Simulation summary

- WSn₂S₅Se in P3m1, no. 156: r2SCAN+rVV10 calculated band gap 0.00 eV
- Co-Pd compound CoPd in R-3m, no. 166, at 3 GPa: DFT-r2SCAN net magnetic moment 1.11 μB per atom [lab value: CoPd (Fm-3m) at ambient pressure: saturation moment per atom = 1.16 μB (extrapolated to 0 K and infinite field, magnetic induction)]
- Pb₄SSeTe₂ in Fmmm, no. 69: DFT-HSE06 calculated band gap 0.75 eV
- BaPb3 in R-3m, +0.8% biaxial strain in the (0001) plane: DFT-r2SCAN strain normal to the (0001) plane -0.457 %
- RaAgSCl in P4/nmm, no. 129: TASK mean electron effective mass 0.39 electron masses
- calcium molybdenum silver oxide Ca₂MoAgO₆ in C2/m, no. 12: DFT-r2SCAN volume 13.0 Å³ per atom
- ZrSi3C4 in Amm2, on the lattice of TiSi3C4: DFT-r2SCAN elastic Debye temperature 687.2 K
- Sc-Ir-Ag compound Sc₃Ir₂Ag₃ in P-62m, no. 189: MACE-MPA-0 (machine-learned potential) formation energy -0.53 eV per atom
- SnGeCSi₅ in P222, no. 16, +3% uniaxial strain along [001], other dimensions held: TASK density of states within about 0.2 eV of the Fermi level 0.076 states/eV per atom
- Zn₄SSe₃ in Pmn2₁, no. 31: DFT-r2SCAN calculated band gap 2.12 eV
- tantalum rhodium boride TaRh₂B₄ in Immm, no. 71: AM05 volume 9.3 Å³ per atom
- In5Ga3As8 in Pm: SCAN+rVV10 (remark: doubtful: it includes the strain energy of another functional's geometry) energy relative to the Pmm2 order with 38% unlike pairs 4.070 meV/atom